Simulation summary

At the LDA (VWN) level, ordered Ba₀.₅Sr₀.₅In₂P₂ (space group No. 10) (remark: doubtful: it includes the strain energy of another functional's geometry) shows an E_mix (ref. SrIn₂P₂ and BaIn₂P₂, both R-3m) of 3.950 meV/atom.